Computed values

LDA on r2SCAN+rVV10 geometries gives a freestanding (-111)-oriented monoclinic HfO$_2$ (P21/c) thin film with a thickness of 6 cation layers (no surface passivation, Ba incorporated on Hf sites of the uppermost cation layer, 1 per 44 Å² cell along with 1 oxygen vacancy) (remark: the same calculation in r2SCAN+rVV10 missed its lab check) a segregation energy from the film's middle (negative if favorable) of -3.135 eV per Ba.